{"compound": "Sn3SiGe4", "space_group": "Amm2", "system": "neutral Ge-on-Sn antisite (next to 2 Ge and 2 Sn), 32-atom cell", "method": "DFT-r2SCAN", "mean outward shift of the defect site's first shell of neighbours [Å]": -0.126, "largest shift of a host atom [Å]": 0.138}
{"compound": "monoclinic In3Al3As2Sb4", "space_group": "Cm", "system": "neutral aluminum vacancy (VAl) (next to 1 As and 3 Sb), simulation box of 36 atoms", "method": "DFT-r2SCAN", "mean outward shift of the defect site's first shell of neighbours [Å]": -0.529, "largest shift of a host atom [Å]": 2.325}
{"compound": "orthorhombic AlSi2O6", "space_group": "C222", "system": "neutral aluminum antisite on the silicon site (AlSi), simulation box of 36 atoms", "method": "DFT-r2SCAN", "mean outward shift of the defect site's first shell of neighbours [Å]": 0.111, "largest shift of a host atom [Å]": 0.385}
{"compound": "tetragonal Nb2Ru2Au", "space_group": "P4/mbm", "system": "neutral ruthenium antisite on the niobium site (RuNb), simulation box of 30 atoms", "method": "DFT-r2SCAN", "mean outward shift of the defect site's first shell of neighbours [Å]": -0.016, "largest shift of a host atom [Å]": 0.061}